Computed values

r²SCAN run on Al3Pd2 [P-3m1], freestanding NW (wire axis ∥ [10-10], D = 0.44 nm), 7 atoms per repeat, as Al4Pd3 (remark: partly reconstructed from the ideal cut; magnetic here, unlike the bulk, perhaps spuriously) finished: mean change in bond length after relaxation, relative to the as-cut structure = -2.2 %, largest center-to-center distance between atoms across the nanowire = 3.4 Å
PBEsol on r2SCAN geometries run on Al3Ti [I4/mmm], Cr_Al center, the lowest of the inequivalent sites finished: μ(Cr) = 2.22 Bohr magnetons
G0W0@ωB97X-D3(BJ)//ωB97X-D3(BJ) run on gaseous InCl(OiPr), name: chloro(isopropoxo)indium (remark: not checked against measurements) finished: binding energy of occupied level 19, counted from the highest, with levels of like energy grouped = 25.1 eV, binding energy of occupied level 20, counted from the highest, with levels of like energy grouped = 25.2 eV, binding energy of occupied level 21, counted from the highest, with levels of like energy grouped = 25.2 eV, binding energy of occupied level 22, counted from the highest, with levels of like energy grouped = 30.1 eV
transition-state theory on rev-vdW-DF2//r2SCAN+rVV10 run on β-Si3N4(0001) with 6.0 × 10¹⁴ Si-H and 6.0 × 10¹⁴ NH cm⁻², etch step (*N)2(*NH)SiH + HCl(g) → (*N)(*NH)SiHCl + *NH (HCl breaking the Si-N back bond (to *N)), 1.50 nm² cell (remark: r2SCAN+rVV10 missed its lab check on barriers) finished: log10 reaction rate (s⁻¹ per free site, from gas, 1 Torr, 25 °C) = -15.1, log10 reaction rate (s⁻¹ per free site, from gas, 1 Torr, 250 °C) = -7.6, log10 reaction rate (s⁻¹ per free site, from gas, 1 Torr, 600 °C) = -3.5, log10 of the rate constant in s⁻¹ for passage from the adsorbed state through the TS at 25 °C = -10.5, log10 of the rate constant in s⁻¹ for passage from the adsorbed state through the TS at 250 °C = -0.9, log10 of the rate constant in s⁻¹ for passage from the adsorbed state through the TS at 600 °C = 4.2
RPBE-D3//r2SCAN+rVV10 run on pyridine adsorbed on bare Ge(111), with adatoms and rest atoms (2×2), coverage 0.60 per nm², intact (remark: the same calculation in r2SCAN+rVV10 missed its lab check) finished: adsorption energy E_ads (negative = exothermic) = -0.50 eV
rev-vdW-DF2 run on hafnium incorporated substitutionally at one lattice site 4.0 Å into ferromagnetic nickel from its (111) surface (remark: this method missed its lab check on pure metals) finished: E_f(Hf_Ni) vs. solid Hf and FM bulk Ni = -1.21 eV
r2SCAN on r2SCAN+rVV10 geometries run on amorphous phase of WO3, reaction W-O + H2 → W-H + H-O of one molecule with one W-O bond, at one 2.02 Å bond picked as typical, with the attacked W bonded to 5 O, and the leaving O to 2 W at an angle of 170° to the bond (remark: not checked against measurements; a learned potential made the glass; its cells are open ones, with large voids; the search is unsure in glasses with a metal) finished: relative energy ΔE of the reactant complex (free gas + empty glass = 0) = -0.05 eV
harmonic transition-state theory on rev-vdW-DF2 run on CH3* → CH2* + H* step on Al-terminated D0₂₃-ZrAl3(110) (remark: this method missed its lab check on barriers) finished: log₁₀ of the forward rate constant k_f (s⁻¹) at 200 °C = -0.1, log₁₀ of the forward rate constant k_f (s⁻¹) at 300 °C = 2.0, log₁₀ of the forward rate constant k_f (s⁻¹) at 400 °C = 3.5, log10 k_b (s⁻¹ per site, unit coverages) at 300 °C = 0.6
HSE run on O_i near the a-HfO2/a-SiO2 interface, 2.1 Å into the amorphous HfO2 from interface 2, bonded to 1 Hf + 1 Si at charge 0, bonded to 2 Hf + 1 Si at charge -2 (remark: one site in one model; a metastable level; the defect moves or rebonds away from this site; its depth differs with its charge; this method missed its lab check; includes rebonding) finished: ΔQ between the relaxed geometries of charge states 0 and -1 = 21.8 amu^½ Å
transition-state theory with Eckart tunneling on PBE0-D3(BJ)//ωB97X-D3(BJ) run on gas-phase protolysis SiH(N(CH3)2)(NH2)2 + NH3 → Si(N(CH3)2)(NH2)3 + H2 (remark: the same calculation in ωB97M-V missed its lab check on rates) finished: log₁₀[k_∞(100 °C)/(cm³ molec⁻¹ s⁻¹)] = -32.8, log₁₀[k_∞(200 °C)/(cm³ molec⁻¹ s⁻¹)] = -29.0, log₁₀[k_∞(300 °C)/(cm³ molec⁻¹ s⁻¹)] = -26.4, log₁₀[k_∞(400 °C)/(cm³ molec⁻¹ s⁻¹)] = -24.6
DD-r2SCAN run on AsGa, Si_As–V_As, net spin 0 μB at charge +2 and 1 μB at charge +1 (remark: one charge is never the lowest (negative U); other motions may carry the capture; such barriers missed their lab check, and real ones can be far lower) finished: E_b (Marcus), electron capture, q = +2 = 0.14 eV
r2SCAN+rVV10 run on unpassivated Pt(111) surface, reaction SiH4 → SiH3* + H* (dissociative adsorption), 1.07 nm² cell (remark: not checked against measurements; its electronic state is in doubt; other bonds change too) finished: reaction energy relative to the separated reactants = -3.01 eV